[DFT-PBEsol] α-cristobalite SiO2(101) with 4.9 single silanols per nm², band of the torsion of CH3 bonded to C (one mode per cell) at the reacting site after the step O-HfCl3* + tBuOH → O-HfCl2(OtBu)* + HCl (earlier: HfCl4 binds at O-H and loses Cl as HCl), 1.6 nm² cell (remark: such values missed their lab check in r2SCAN+rVV10; the product may have lower forms): ω_harm = 274 cm-1
[DFT (LDA)] Ge-doped polar orthorhombic Hf0.75Zr0.25O2 (Pca2₁) with Ge on 3.12% of cation sites, 0 GPa, Hf23Zr8GeO64 quasirandom supercell, single configuration (remark: not checked against measurements): direction-averaged optical permittivity = 5.23
[PBE0-D3(BJ)//ωB97X-D3(BJ)] the gas-phase silylation YCl3 + SiH2Cl2 → Y(SiHCl2)Cl2 + HCl (remark: not checked against measurements; a species has a lower isomer; an atom bridges the metal and another atom in the product): molar reaction enthalpy Δ_rH at T = 298 K = 147.9 kJ/mol
[HSE06 ΔSCF on r²SCAN geometries] indium zinc oxide (amorphous, 5 In per 1 Zn), O atom (neighbours Zn at 1.96 Å (which has 4 O), In at 2.11 Å (5 O), In at 2.19 Å (6 O), In at 2.22 Å (6 O)), undefected host, quenched structure no. 3 (remark: not checked against measurements; a learned potential made the glass): O 1s core-level binding energy shift relative to the O average in the defect-free film = 0.07 eV
[rev-vdW-DF2] WCl6 adsorbed on Si-terminated tetragonal WSi2(112) precovered with 14.5 Si per nm², 1.24 nm² cell (remark: the layer rearranges into a lower form than its reference; an adsorbed state may be short-lived; the search may have missed a lower arrangement of the layer): net Bader charge of the adsorbate = -1.23 e, ΔΦ_ads = 0.67 eV, highest adsorbate normal-mode frequency (harmonic approximation) = 382 cm-1
[PBEsol on r²SCAN+rVV10 geometries] a free-standing (111) film of 6 cation layers cut from polar orthorhombic (Pca21) HfO2, polar axis c, with 1 × (OH⁻ added on the positive face and H⁺ added on the negative face), doped with 2 La for Hf and 1 O vacancy per 45 Å² cell, dopants in the middle layers (remark: not checked against measurements; sensitive to the arrangement of H; its sign can depend on which middle layer the dopants took): Δ[E_vac(+P face) − E_vac(−P face)] on doping = -0.02 eV
[HISS] oxygen-vacancy–nitrogen complex near the interface of an amorphous Al2O3 film on amorphous InGa3Zn2O8, a-InGa3Zn2O8 side of interface 2, d = 0.8 Å (remark: one site in one model; a lower structure may be missing; the passivant doesn't stay bonded at the defect; includes a wider rearrangement of the stack; an unsure charge correction; not checked against measurements): energy required to remove the N atom to a free atom, with the Fermi level at the VBM of amorphous InGa3Zn2O8 = 9.12 eV, binding energy E_b referenced to an isolated N atom, positive for a bound state, for the Fermi level at the middle of the amorphous InGa3Zn2O8 band gap = 3.40 eV
[RPBE//rev-vdW-DF2] reaction Ru(cymene)(chd)* → Ru(chd)* + cymene* on Ru(10-15) precovered with 5.9 NH per nm², 1.69 nm² cell, chd: 1,3-cyclohexadiene, cymene: p-cymene (remark: the layer rearranges into a higher form than its reference, and a lower one may exist; an adsorbate's ring lies on the surface, and has nearly left its metal; an adsorbed state may be short-lived; the barrier may be far too high, as the path may not begin at the reactant's lowest pose; the search may have missed a lower arrangement of the layer; the reactant is unbound in this method, so this means little): E_a from the adsorbed reactant = 0.74 eV
[HSE06 on r²SCAN geometries] an extra Sn atom in amorphous ZrO2, charge +4, mean over cells (remark: not checked against measurements; a learned potential made the glass; a saddle is unconfirmed; a lower path may be missing): migration barrier over 10 Å from the lowest-energy site = 4.75 eV
[DFT-HSE06] interstitial O near the interface of amorphous ZrO2 on amorphous SiO2, 0.8 Å into the amorphous ZrO2 from interface 1, bonded to 2 O at charge +2, bonded to 3 Zr at charge -2 (remark: one site in one model; its depth differs with its charge): total spin magnetization in charge state -1 = 1 Bohr magnetons, O–Zr bond length, the shortest bond of the O atom, in charge state -1 = 2.101 Å, IAO charge of the O atom, charge state -1 = -0.62 e, Hirshfeld spin on the main spin-bearing atom, O, q = -1 = 0.51 Bohr magnetons
[harmonic transition-state theory on optB88-vdW//rev-vdW-DF2] surface reaction Mo(CH2CHCHCH2)3(ads) → Mo(CH2CHCHCH2)2(ads) + CH2CHCHCH2(ads) on Mo(110) at an initial CH2CHCHCH2 coverage of 1.7 nm⁻², surface cell area 1.75 nm² (remark: the same calculation in rev-vdW-DF2 missed its lab check on clean surfaces' barriers; the barrier may be far too high, as the path may not begin at the reactant's lowest pose; a lower path, on which other bonds change too, may exist; only an estimate, as no saddle converged; may be too fast, as any rise to the separated fragments isn't counted): log₁₀ of the forward rate constant k_f (s⁻¹) at 200 °C = -11.6, log₁₀ of the forward rate constant k_f (s⁻¹) at 300 °C = -7.1, log₁₀ of the forward rate constant k_f (s⁻¹) at 400 °C = -4.0
[HISS] O vacancy with added 2 H near the interface of amorphous Al2O3 on SnO(001), a-Al2O3 side of interface 1, d = 1.1 Å (remark: one site in one model; shallow levels aren't counted): stable charge state for E_F from E_V to E_C in SnO = 0.00 e
[PBEsol on r²SCAN+rVV10 geometries] shorted metal-ferroelectric-metal structure of Pca2_1 Hf0.5Zr0.5O2(001) with N-terminated TiN(111) as top and bottom electrodes, single-domain ordered alloy with 8 cation layers, abrupt contacts to rock-salt TiN strained to the film's lattice, zero of polarization at cubic fluorite, polarized toward the top contact, where 1/2 H is added per outermost cation (remark: not checked against measurements; an electrode reconstructed; an electrode reconstructed in the reference capacitor): n-type Schottky barrier shift at the top interface with respect to the stoichiometric case = -0.27 eV
[DFT-r2SCAN] gallium zinc oxide (amorphous, 1 Ga per 5 Zn), Zn atom (bonded to 4 O; 2.57 Å from the defect) at interstitial H (charge +1; as a hydroxyl; nearest metals Zn at 2.3 Å, Zn at 2.5 Å, Zn at 2.5 Å, Zn at 2.6 Å and Zn at 2.7 Å) (remark: such values missed their lab check; a learned potential made the glass): ⁶⁷Zn NMR quadrupolar coupling parameter C_Q = -19.5 MHz, quadrupolar asymmetry = 0.81
[ωB97M-V//ωB97X-D3(BJ)] gaseous Sc(NH2)(OEt)2, name: amidodiethoxoscandium: N(2p) character of the hole left by vertical ionisation = 88 %, Sc(3d) character of the hole left by vertical ionisation = 9 %, rms radius of the orbital vacated by ionization without geometry relaxation = 1.2 Å
[HSE06 at r²SCAN's lattice] zincblende aluminum arsenide in F-43m, cubic, complex of a beryllium substitutional on aluminum and an oxygen substitutional on arsenic, charge 0, C3v symmetry, local vibrational mode: the 2nd highest of 7, 2-fold degenerate: harmonic frequency calculated in the 64-atom host supercell with one k-point = 472 cm-1